DFT results

crystal & system & method & remark & result \\
\hline
hexagonal BN(0001) deposited on δ-NbN(100) & - & r2SCAN+rVV10 & this method missed its lab check & static relative permittivity of the film normal to the interface 3.27 \\
Al0.5625Ga0.4375As/AlAs on GaAs(001) & - & HSE06 + spin-orbit coupling & - & barrier height for electrons going from the first layer to the second layer -0.243 eV; barrier height for holes going from the first layer to the second layer 0.258 eV; calculated band gap E_g of the first layer 1.956 eV; calculated band gap E_g of the second layer 1.971 eV \\
CaZrO3(010)/cubic PbTiO3(100) stack & - & r2SCAN+rVV10 with HSE06 band edges & - & barrier height for holes going from the film to the substrate -1.07 eV; barrier height for electrons going from the substrate to the film 1.86 eV \\
Lu2O3(110)/cubic CdS(110) stack & - & r2SCAN+rVV10 with HSE06 band edges & - & barrier height for holes going from the film to the substrate -0.90 eV; barrier height for electrons going from the substrate to the film 2.71 eV \\
PrMg(111) deposited on cubic ZrO2(111) & - & r2SCAN+rVV10 & this method failed a lab check: work of separation & work per unit area to separate the interface into two free surfaces 1.23 J/m² \\
copper interstitial at the interface between AlN and the GaN(0001) substrate & incorporated dose: 2.85x10^14 at/cm2 & HSE06 hybrid DFT & - & energy of an interstitial in bulk GaN relative to the main interface site -0.18 eV; energy at an interstitial site in the interface with respect to the main interfacial site 0.00 eV; energy of an interstitial in bulk AlN relative to the main interface site 0.53 eV \\
Y0.7Hf0.3O1.2N0.3/GaN gate stack & - & r2SCAN with hybrid band edges & a learned potential made the glass & ΔE_v (barrier for holes) 0.003 eV \\
R-3m MoB2(01-12) on R-3m Bi2Se3(0001) & - & r2SCAN+rVV10 & - & shortest film–substrate distance 2.02 Å; interfacial dipole shift -0.71 eV \\
P63/mmc Zr(10-11) on P42/mnm TiO2(110) & - & r2SCAN+rVV10 with HSE06 band edges & this method failed a lab check: a barrier's change between two metals on one substrate & n-SBH 0.37 eV; p-SBH 3.00 eV \\
AcH2(111) deposited on MgTiO3(0001) & - & r2SCAN+rVV10 & this method failed a lab check: work of separation & work per unit area to separate the interface into two free surfaces 1.63 J/m² \\
Au(001) contact on InP(001) with In replaced by Ga at the interface & incorporated dose: 1.43x10^14 at/cm2 & HSE06 hybrid DFT & an idealized interface; the same calculation in r2SCAN failed its lab check on Si and Ge & energy difference ΔE (In site in the bulk-like region of InP minus main interfacial site) 0.01 eV; energy relative to the main interface site (In site, third atomic layer of InP) 0.00 eV \\
InTe(111) deposited on MgB4(100) & - & r2SCAN+rVV10 & this method failed a lab check: work of separation & work per unit area to separate the interface into two free surfaces 0.73 J/m² \\
Pnna GeAsSe(001) on P4/mbm KAlF4(001) & - & r2SCAN+rVV10 with HSE06 band edges & - & barrier height for holes going from the film to the substrate 2.20 eV; barrier height for electrons going from the substrate to the film -5.22 eV \\
Dy2O3(110) deposited on Bi12GeO20(110) & - & r2SCAN+rVV10 & - & work per unit area to separate the interface into two free surfaces 1.32 J/m²; shortest film–substrate distance 2.18 Å; interfacial dipole shift -0.67 eV \\
Hf0.5Mg0.5O0.91N0.39/InGaAs2 gate stack & - & r2SCAN meta-GGA & a learned potential made the glass; this method failed its lab check & insulator density 6.970 g/cm³; high-frequency dielectric constant of the insulator 4.348 \\
ZrS3(001) deposited on Dy2O3(110) & - & r2SCAN+rVV10 & - & work per unit area to separate the interface into two free surfaces 0.51 J/m²; shortest film–substrate distance 2.98 Å; interfacial dipole shift 0.05 eV \\
I-42d AgInS2(110) on F-43m AlAs(110) & - & HSE06 hybrid DFT & not checked against measurements & barrier height for holes going from the film to the substrate -0.64 eV; barrier height for electrons going from the substrate to the film -1.16 eV \\
cubic CdS(110)/CuAlTe2(110) stack & - & HSE06 hybrid DFT & - & barrier height for holes going from the film to the substrate -1.56 eV \\
BiIn0.75Lu0.25O3/KNbO3 heterojunction, coherently strained to (001)-oriented KNbO3 & - & a dielectric-dependent hybrid + spin-orbit coupling & - & barrier height for holes going from the first layer to the second layer 0.884 eV; calculated band gap E_g of the first layer 3.603 eV; calculated band gap E_g of the second layer 2.889 eV \\
BeTe(110) deposited on SiGe(110) & - & r2SCAN+rVV10 & - & reversible work per unit area to separate the interface into two free surfaces 1.80 J/m²; shortest cross-interface distance d_min 2.23 Å; potential step due to the interface dipole -0.59 eV \\
ferroelectric orthorhombic ZrO2(110) deposited on Fe(110) & - & r2SCAN+rVV10 & an idealized interface; this method failed its lab check & inverse interface capacitance (electronic and ionic response) -0.2 m²/F; extra SiO₂-equivalent thickness with electronic and lattice screening -0.1 Å \\
Au3In on AlGaN2(000-1) & - & r2SCAN with HSE06 band edges & this method failed its lab check & n-SBH 2.87 eV; p-SBH 1.32 eV \\
ScAl3N4(010) [wurtzite (11-20)]/ZrSe2(0001) stack & - & r2SCAN+rVV10 with HSE06 band edges & - & barrier height for holes going from the film to the substrate -0.60 eV; barrier height for electrons going from the substrate to the film 3.59 eV \\
GaSb/In0.625Al0.375As0.5Sb0.5 heterojunction, coherently strained to (001)-oriented InAs & - & HSE06 + spin-orbit coupling & - & barrier height for electrons going from the first layer to the second layer -0.225 eV; barrier height for holes going from the first layer to the second layer 0.402 eV; calculated band gap E_g of the first layer 0.610 eV; calculated band gap E_g of the second layer 0.787 eV \\